DFT results

According to DFT (r2SCAN), cristobalite-like boron phosphate has a formation enthalpy of -2.48 eV/atom.
According to DFT (LDA), GaBP2 [R3m] (remark: doubtful: it includes the strain energy of another functional's geometry) has a formation enthalpy of -0.16 eV/atom.